Computed values

[WC] hafnium titanate [C2/m, no. 12], (100) surface plane, 10.1 Å thin film: electron affinity (EA) = 3.49 eV
[rev-vdW-DF2] SnGeSe2 [Pmc21, no. 26], two-dimensional (2D) nanosheet, 1 monolayer (remark: doubtful): electron affinity (EA) = 3.85 eV
[DFT (LDA)] zircon-type ZrSiO4, (110) surface plane, 4.6 Å thin film: electron affinity (EA) = 4.06 eV
[DFT-PBEsol] SnSi2CGe2 [P3m1, no. 156], (11-20) surface plane, 7.6 Å thin film: electron affinity (EA) = 4.61 eV